First-principles data

WRu$_{2}$Zn (Fm$\bar{3}$m), (110) surface, 6.4 Å thick film / HSE / E$_{vac}$ − E$_{F}$: 4.77 eV
V$_{3}$Mo (Cmcm), (010) surface, 4.2 Å thick film / r²SCAN+SOC / E$_{vac}$ − E$_{F}$: 4.54 eV
Mg4Pt2GaSi (P-6m2), (11-20) surface, 8.6 Å film / HSE / E$_{vac}$ − E$_{F}$: 4.20 eV
YIrGa (Pnma), (001) surface, 7.7 Å thick film / r²SCAN+SOC / E$_{vac}$ − E$_{F}$: 2.89 eV
WIr, slab cut parallel to the (110) plane, ~8 Å thick ({100} of the parent cubic lattice), outermost Ir replaced by Co / HSE12 (remark: doubtful) / E$_{vac}$ − E$_{F}$: 4.07 eV
KPtF$_{6}$, slab cut parallel to the (11$\bar{2}$0) plane, film thickness ~7 Å / AM05 / E$_{vac}$ − E$_{F}$: 8.16 eV
CrIr2Pd (R-3m), (11-20) surface, 5.4 Å film / r²SCAN / E$_{vac}$ − E$_{F}$: 5.00 eV
TiW$_{4}$ (I4/m), (110) surface, 10.0 Å thick film / HSE / E$_{vac}$ − E$_{F}$: 4.04 eV
Hf$_{5}$C$_{4}$N (C2/m), (100) surface, 14.1 Å thick film / HSE / E$_{vac}$ − E$_{F}$: 4.10 eV
MnVSb$_{2}$O$_{8}$ (Cmmm), (100) surface, 9.7 Å thick film / HSE / E$_{vac}$ − E$_{F}$: 6.20 eV
BaMgAu$_{2}$ (R$\bar{3}$m), (10$\bar{1}$0) surface, 8.1 Å thick film / GGA-PBEsol / E$_{vac}$ − E$_{F}$: 3.23 eV
Ca$_{5}$Pd$_{4}$Ag (P4/mmm), (110) surface, 7.4 Å thick film / HSE / E$_{vac}$ − E$_{F}$: 3.18 eV
Co$_{2}$Pt$_{2}$Cu (Imm2), (110) surface, 6.4 Å thick film / HSE (remark: doubtful: the run may have ended in a false, metastable or unconverged electronic or spin state) / E$_{vac}$ − E$_{F}$: 4.98 eV
Fe$_{5}$Co$_{3}$PdNi (P4mm), (110) surface, 3.8 Å thick film / vdW-DF / E$_{vac}$ − E$_{F}$: 4.46 eV
IrRh$_{3}$ (Pmmm), (110) surface, 10.9 Å thick film / HSE / E$_{vac}$ − E$_{F}$: 5.20 eV
TiAu4 (I4/m), (101) surface, 6.7 Å film / HSE / E$_{vac}$ − E$_{F}$: 4.94 eV
SrIr$_{4}$Ga$_{2}$Ge$_{4}$, slab cut parallel to the (001) plane, around 9 Å in thickness, indices relative to the ordered structure's axes, outermost Ge exchanged for Pb / r²SCAN / E$_{vac}$ − E$_{F}$: 4.31 eV
RhCo$_{4}$ (I4/mmm), (110) surface, 7.2 Å thick film / r²SCAN / E$_{vac}$ − E$_{F}$: 4.45 eV
AuSn$_{2}$Sb (R$\bar{3}$m), (10$\bar{1}$0) surface, 7.3 Å thick film / GGA-PBEsol / E$_{vac}$ − E$_{F}$: 4.29 eV
Ti$_{4}$GaS$_{8}$ (F$\bar{4}$3m), (001) surface, 9.8 Å thick film / LDA / E$_{vac}$ − E$_{F}$: 5.15 eV
Ta$_{2}$Ru$_{3}$IrAl$_{2}$ (P4mm), (110) surface, 10.8 Å thick film / r²SCAN+SOC / E$_{vac}$ − E$_{F}$: 4.70 eV
TaPdNiTe$_{3}$ (P2$_{1}$/m), isolated sheet, 2-layer slab / LDA / E$_{vac}$ − E$_{F}$: 4.68 eV
CaRhSn$_{2}$ (Cmcm), (001) surface, 11.2 Å thick film / r²SCAN / E$_{vac}$ − E$_{F}$: 4.12 eV
HfCuZn (P$\bar{6}$m2), (11$\bar{2}$0) surface, 6.4 Å thick film / HSE / E$_{vac}$ − E$_{F}$: 4.37 eV